With hybrid DFT (HSE06), we obtain for cubic Ba₂HfSnO₆ (#225) a formation energy from the elements of -2.9 eV/atom.